Computed values

| Compound | Case | Theory | Remark | log10 of the forward rate constant (s⁻¹) at 25 °C, starting from the adsorbed reactant | log10 of the forward rate constant (s⁻¹) at 250 °C, starting from the adsorbed reactant | log10 of the forward rate constant (s⁻¹) at 600 °C, starting from the adsorbed reactant |
|---|---|---|---|---|---|---|
| amorphous Si$_{3}$N$_{4}$ slab bearing 4.3 NH$_{2}$ and 4.3 NH per square nanometer of surface | etch step (*N)3Si(NH2) + HF(g) + NH3(g) → (*N)3SiF + NH3(g) + NH3(g) (HF replacing NH2, with NH3 as the proton's relay), scission of the 1.73 Å bond at the Si with starting Si-N bonds of 1.73, 1.73, 1.79 and 1.79 Å, in-plane cell area 1.16 nm² | transition-state theory on HSE06-D3(BJ)//r2SCAN+rVV10 | r2SCAN+rVV10 missed its lab check on barriers; a proton is already shared or passed in the adsorbed state; its edge-sharing tetrahedra may be unusually reactive; one patch of a glass that a learned potential made; one site of one small amorphous model; the surface is metastable, as it has a lower form | -8.3 | 0.8 | 5.7 |
| amorphous Al$_{2}$O$_{3}$ with a surface F coverage of 7.2 nm⁻² | etch step *AlF + *O + HF(g) + HF(g) → *AlF-F + *O-H + HF(g) (HF splitting its H-F bond over AlF and O, with a second HF as the proton's relay), site of one Al bound at the start to F at 1.78 Å plus O at 1.80, 1.88, 1.88 and 1.88 Å, in a 1.11 nm² cell | transition-state theory on r2SCAN+rVV10 | not checked against measurements; a higher saddle may lie on the way; a lower path may exist; one patch of a glass that a learned potential made; one site of one small amorphous model; the products lie above the transition state; the surface is metastable, as it has a lower form | 4.2 | 7.8 | 9.7 |